At the r2SCAN level, the (112) surface of ScTaIr2SnTe [P-4m2] shows an E_ad (intact CH4, r2SCAN) of -0.29 eV.